First-principles data

[r2SCAN+rVV10] AgTe3 in Im-3m, (110) surface, ending in AgTe over 2 Te: work function = 4.5 eV
[r²SCAN] TaNiB2 in Pnma, (100) surface, ending in half a plane of Ni over Ta: work function = 4.3 eV
[r²SCAN] Y3Co2Ge4 in C2/m, (100) surface, ending in Y over Ge: work function = 3.1 eV
[r²SCAN] (114)-oriented Sr2Mn3Sb2O2 surface in I4/mmm, no. 139, top layer a half-occupied layer of Mn, then SrSb: work function = 3.3 eV
[r²SCAN] vanadium silicide V5Si in Cmmm, no. 65, (010) face, top layer V, then V and V: work function = 4.9 eV
[r2SCAN+rVV10] strontium bismuth oxide Sr3Bi2O in Cmcm, no. 63, (150) face, top layer O, then Bi: work function = 3.4 eV
[r²SCAN] (101)-oriented intermetallic UFe8Al4 surface in I4/mmm, no. 139, top layer Fe, then Al: work function = 4.4 eV
[r²SCAN] (0001)-oriented intermetallic Zr5Ga3 surface in P6_3/mcm, no. 193, top layer 2 Zr, then Zr3Ga3: work function = 3.0 eV
[r²SCAN] Nb3Ru5B2 in P4/mbm, (110) surface, ending in 2 Ru over Nb2Ru2B2: work function = 4.1 eV
[r²SCAN] (10-11)-oriented delta2-MoN surface, top layer a half-occupied layer of Mo, then N: work function = 4.0 eV [experiment: MoN (phase not stated): work function = 5.33 eV (capacitor top electrode material)]
[r²SCAN] tantalum carbide Ta4C3 in R3m, no. 160, (10-11) face, top layer Ta, then C, Ta, Ta and C: work function = 4.0 eV
[r²SCAN] MnPd4 in I4/m, (110) surface, ending in half a plane of Mn over Pd: work function = 4.3 eV
[r²SCAN] indium zirconium nitride InZr4N3 in P6_3/mmc, no. 194, (10-11) face, top layer Zr, then N (out of ZrN), In, Zr, Zr, Zr, N, N, ZrN, Zr, In, N and Zr: work function = 3.0 eV
[r²SCAN] calcium manganese aluminum oxide Ca2MnAlO5 in Ima2, no. 46, (110) face, top layer CaO, then 2 O: work function = 4.6 eV
[r²SCAN] Nb5Ge in Cmmm, (010) surface, ending in Nb over Nb and Nb: work function = 4.6 eV
[r²SCAN] (301)-oriented rutile-type CrO2 surface, top layer O, then Cr: work function = 6.7 eV
[r²SCAN] (001)-oriented intermetallic ScMn2Ga5 surface in I4/mmm, no. 139, top layer ScGa, then 2 Ga: work function = 3.5 eV
[r²SCAN] YMgCu4 in F-43m, (111) surface, ending in 3 Cu over Mg: work function = 4.2 eV
[r²SCAN] Ta11Ru in Immm, (001) surface, ending in 3 Ta over Ta: work function = 4.9 eV
[r²SCAN] (0001)-oriented intermetallic CuIn surface in P6/mmm, no. 191, top layer Cu3In, then 2 In: work function = 4.4 eV
[r²SCAN] zirconium sulfide ZrS in I4_1md, no. 109, (101) face, top layer a half-occupied layer of S, then S and Zr: work function = 4.9 eV
[r²SCAN] (001)-oriented intermetallic SrPtZn surface in Pnma, no. 62, top layer Zn, then Pt: work function = 3.6 eV
[r²SCAN] (100)-oriented intermetallic Sc5NiZn4 surface in P4/mmm, no. 123, top layer 5 Sc, then NiZn4: work function = 3.3 eV
[r²SCAN] (10-10)-oriented intermetallic CaScMg6 surface in P-6m2, no. 187, top layer 2 Mg, then CaMg: work function = 3.6 eV
[r²SCAN] (10-11)-oriented D019 Mg3Sn surface, top layer MgSn, then 2 Mg: work function = 3.8 eV
[r²SCAN] (311)-oriented half-Heusler YAuSn surface in F-43m, no. 216, top layer a half-occupied layer of Au, then Y: work function = 3.1 eV
[r²SCAN] (100)-oriented intermetallic CaRhIn4 surface in Pmma, no. 51, top layer In, then CaRhIn: work function = 4.0 eV
[r²SCAN] gallium titanium nitride GaTi8N4 in I4/m, no. 87, (110) face, top layer Ti, then N, Ti and Ti: work function = 3.3 eV
[r²SCAN] (011)-oriented intermetallic SrPd2Al5 surface in Immm, no. 71, top layer Sr, then Al: work function = 2.4 eV
[r²SCAN] Ti2V2C3 in C2/m, (100) surface, ending in half a plane of C over Ti: work function = 5.1 eV
[r²SCAN] Nb6SbTe in Pm-3, (111) surface, ending in 3 Nb over Te: work function = 3.5 eV
[r²SCAN] Zr2Si in I4/mcm, (110) surface, ending in 2 Zr over Zr: work function = 3.3 eV